Crystal	Case	Theory	Remark	Isotropic ²⁹Si hyperfine coupling a [MHz]	Axial ²⁹Si hyperfine coupling b (A∥ = a + 2b) [MHz]
Si	Rh on a lattice site, charge 0, spin 1/2, about C3v symmetry, nucleus: Si with 4 Si at 2.35 to 2.36 Å, 3.79 Å from the atom with the most spin, mean of 3 alike	PBEsol on HSE06 geometries	sensitive to the k-mesh; the isotropic part lacks core polarization	-22.9	-3.17